amorphous InGaZnO₄ with a low mass density of 5.24 g cm⁻³, Ga atom (neighbours O at 1.83, 1.83 and 1.84 Å; nearest metal Zn at 2.89 Å; 1.68 Å from the defect) with the most spin in its sphere at an O vacancy with one H 2.5 Å away (charge 0; as H on metal; the missing O was bonded to 1 Ga and 2 Zn; the metals nearest to the vacant site are Ga at 1.7 Å, Zn at 1.8 Å, Zn at 2.2 Å, Ga at 3.5 Å and Zn at 3.6 Å); HSE06 on r2SCAN geometries (remark: not checked against measurements; a learned potential made the glass; this method's Ga and In couplings were 30 to 70% too small in two measured radicals; the isotropic part lacks core polarization; this form is never the stable one in HSE06); Ga-69 isotropic HFCC: 1067 MHz; smallest-magnitude principal component of the ⁶⁹Ga HFC tensor: 1006 MHz; principal value of A(⁶⁹Ga) with the second-largest magnitude: 1006 MHz; largest-magnitude principal component of the gallium-69 hyperfine interaction: 1189 MHz